DFT results

Q: What does HSE06 give for Ba8In8O19 in Cm?
A: The density is 6.36 g/cc and the energy relative to competing phases is 17 meV per atom.